[r²SCAN] HfZrPd2 [Amm2]: absorption of a small sphere in water (400 to 700 nm) = 18 μm²/μm³, absorption of a small sphere in water (700 to 1350 nm) = 4.9 μm²/μm³
[r²SCAN] orthorhombic LiAgZnF4 [#74]: energy above hull = 63 meV/atom, cohesive energy = 3.64 eV/atom, density = 4.81 g/cm³
[r2SCAN+rVV10] C14H17NO3 [P-1]: volume = 8.6 Å³ per atom
[r²SCAN] orthorhombic YMg7Ag5 [#44]: width of hyperbolic range = 0.00 eV, mean interband ε2 from 800 to 2500 nm = 47
[r²SCAN] orthorhombic FeZn2 [#63]: field gradient Vzz (Fe) = 2.02 ×10²¹ V/m², field gradient's asymmetry (Fe) = 0.47
[r²SCAN] orthorhombic Mg8Pd2Au [#71]: states at the Fermi level per eV per atom of its element (Pd 4d) = 0.092, states at the Fermi level per eV per atom of its element (Au 5d) = 0.046
[r²SCAN] VRh6Pt [P4/mmm]: colour CIELAB (L*) = 91, colour CIELAB (a*) = 0.00, colour CIELAB (b*) = 2, colour CIELAB (C*) = 2
[r2SCAN+rVV10] spinel cadmium indium selenide: electrons per atom (filled shells, Cd 4d) = 10, band centre from the valence band top (filled shells, Cd 4d) = -7.95 eV, electrons per atom (filled shells, In 5s) = 1.0, band centre from the valence band top (filled shells, In 5s) = -5.57 eV, electrons per atom (filled shells, In 5p) = 1.6, electrons per atom (filled shells, Se 4p) = 4.7